An O atom (bonded to 2 In, 1 Ga and 1 Zn; 3.91 Å from the defect) at an O vacancy holding one H (charge -1; as H on metal; the missing O was bonded to 1 In, 1 Ga and 1 Zn; nearest metals In at 1.8 Å, Zn at 1.9 Å, Ga at 2.1 Å, In at 2.7 Å and In at 3.5 Å) in amorphous InGaZnO₄ was studied in r2SCAN (remark: such values missed their lab check; a learned potential made the glass; it may ionize in a larger cell; metals trap two of the electrons, and in HSE06 such forms are almost never as stable as charge +1), where its C_Q(¹⁷O) equals -2.22 MHz and its asymmetry η_Q of the quadrupole coupling tensor equals 0.39.